{"formula": "Fr2Na3I5", "sg": "C2/m", "xc": "r²SCAN+rVV10", "ΔH_f [eV per atom]": -1.54}
{"formula": "C6H6As2Cl4N2", "sg": "P-1", "xc": "r²SCAN+rVV10", "ΔH_f [eV per atom]": -0.26}
{"formula": "La8SnGe5", "sg": "I-4", "xc": "DFT-r2SCAN", "ΔH_f [eV per atom]": -0.96}
{"formula": "V6MoCr5", "sg": "Cmmm", "xc": "DFT-r2SCAN", "ΔH_f [eV per atom]": 0.02}